With r2SCAN on HSE06 geometries, we obtain for Cu on Si's site in Si2N2O (Cmc21) (charge -1, spin 1, about C1 symmetry, nucleus: Si with 1 O at 1.63 Å and 3 N at 1.69 to 1.74 Å, 3.14 Å from the atom with the most spin) an integrated spin magnetization in the atom's Voronoi volume of 0.004 electrons. With r2SCAN with semicore states, we obtain for an O atom (bonded to 3 Zn at 1.87 to 1.91 Å) in amorphous GaZnO_x (Ga/Zn = 1/2) (defect-free, melt-quenched sample 1) (remark: such values missed their lab check; a learned potential made the glass) an electric quadrupole coupling constant C_Q of the O-17 nucleus of 5.03 MHz.